First-principles data

## MnFe₂ZnN [P4/mmm], +1% (110) biaxial strain
PET-OMat-S (machine-learned potential) results
minimum optical phonon frequency ω_min at the Γ point (imaginary modes negative): 162.6 cm-1